Calculated properties

formula; space group; system; theory; substitution energy E_sub [eV]
BiAt; C2/m; P substituting for Bi (5-fold site), 1 in 12; rVV10; 1.27